First-principles data

[r2SCAN] H interstitial near the o-Hf0.5Zr0.5O2(100)/a-SiO2 interface, 4.1 Å into the orthorhombic Hf0.5Zr0.5O2 from interface 2, bonded to 1 O at charge +1, bonded to 1 Hf + 2 Zr at charge -1, Fermi level at the VBM of orthorhombic Hf0.5Zr0.5O2, against H2 molecules (remark: one site in one model; its depth differs with its charge; not checked against measurements): formation energy (charge +1) = -2.44 eV
[LC-ωPBE-D3(BJ)/SMD//B3LYP-D4] Si-Si bond cleavage in Si(OH)3-SiH3 (a cluster model of silicon) by HF in aqueous solution, no further explicit waters, etchant at 1 mol/L, direct path with no adduct (remark: this method missed its lab check): Gibbs energy of the reactant complex relative to the separated reactants (25 °C) = 6.2 kJ/mol, Gibbs energy of the transition state relative to the separated reactants (Si-F forms, Si-Si breaks and H transfer, 25 °C) = 166.1 kJ/mol, Gibbs energy of the product complex relative to the separated reactants (25 °C) = -124.6 kJ/mol
[HSE06-D3(BJ)//r²SCAN+rVV10] amorphous HfF4, reaction Hf* + 4 F* + 3 HCl(g) → Hf vacancy + HfFCl3(g) + 3 HF(g) at a top Hf atom (originally bonded to 6 F), 1.39 nm² surface cell (remark: r2SCAN+rVV10 missed its lab check on which materials etch; one site of one small amorphous model): overall reaction energy per atom removed = 3.10 eV
[HSE06-D3(BJ)//r²SCAN+rVV10] clean m-HfO2(001), etch step CF4(g) → CF3 (on 1 Hf and 1 O) + F (on 2 Hf) (CF4 breaking its C-F bond), 1.06 nm² surface cell (remark: not checked against measurements; the surface is metastable, as it has a lower form): adsorption energy before reaction (negative if bound) = -0.24 eV, reaction energy (from the separated reactants to the product) = -2.81 eV
[transition-state theory on rev-vdW-DF2//r²SCAN+rVV10] clean W(110), reaction Ru(EtCp)2 → Ru(EtCp)* + EtCp* (Ru(EtCp)2 = bis(ethylcyclopentadienyl)ruthenium) at a full inhibitor layer of pyridine (bound by pyridine → C5H4N* + ½ H2; 4.7 per nm²), supercell area 1.48 nm², p_gas = 10 Pa (remark: not checked against measurements; from a constrained structure, not a true saddle; the final products' energy is unknown; the inhibitors move aside, over an unknown barrier; with estimated vibrations): log10 of the net rate per site in s⁻¹, ignoring competing reactions (150 °C) = -90.1, log10 of the net rate per site in s⁻¹, ignoring competing reactions (250 °C) = -73.2, log10 of the net rate per site in s⁻¹, ignoring competing reactions (350 °C) = -61.7
[r2SCAN] amorphous multicomponent oxide with In, Ga and Zn cations in a mole ratio of 3:2:1, O atom (bonded to 3 In and 1 Ga; 2.88 Å from the defect) at an O vacancy (charge +2; the missing O was bonded to 2 In and 2 Ga; nearest metals In at 2.2 Å, Ga at 2.2 Å, Ga at 2.3 Å, In at 2.4 Å and In at 3.0 Å) (remark: not checked against measurements; a learned potential made the glass; includes a lasting rearrangement of the glass; without the cell's charged background, about 0.2 eV higher per unit of positive charge; with the core hole its sign may differ): initial-state O 1s binding-energy shift (relative to its element's mean in the defect-free film) = 0.35 eV, initial-state O 1s binding-energy shift (relative to the same atom without the defect) = 0.28 eV
[scalar-relativistic CCSD(T)] neutral Ti atom interacting with a neutral Pd atom in vacuum, lowest electronic state found, head-on collision, vs. center-of-mass energy (remark: not checked against measurements): distance of closest approach (at 1000 eV) = 0.596 Å, distance of closest approach (at 3000 eV) = 0.4099 Å
[PBE0-D3(BJ)/SMD//B3LYP-D4 with no outer waters] the aqueous half-reaction [MoOF2(OH)(H2O)2] + H⁺ + e⁻ ⇌ [MoF2(OH)2(H2O)2] (remark: the same calculation in ωB97M-V/SMD missed its lab check; the method's mean absolute error on like measurements is 0.38 V; a structure keeps a stray imaginary mode): standard reduction potential vs SHE = -0.21 V